Computed values

formula	symmetry	method	remark	top optical phonon [cm-1]
cubic SnIrTiLi	F$\bar{4}$3m	r²SCAN	without LO-TO splitting	404